4H-SiC (P63mc), Co_C defect, 4H, C k site, +1 charge state, off-center Co, resembling a vacancy–interstitial pair
functional: PBEsol (partly with r²SCAN force constants) + T-matrix
remark: not checked against measurements; the defect's scattering is probably a little low; a weak resonance can come from the cell's size; from a small supercell, whose images affect the defect strongly; rough, as a distortion around the defect is nearly unstable
resonant phonon-scattering frequency: 2.6 THz